MoAu₂PtO₆ (P2₁/m), no spin by r²SCAN → computed smallest direct band-gap energy E_g,dir 0.76 eV
Sn2Ge (Cc) by r²SCAN → atomic volume 30.9 Å³/atom